## SiC: 4H-SiC with 1 B and 1 N added, and 1 C removed, structure cd8cce
r2SCAN results
energy change from the start: -3.11 eV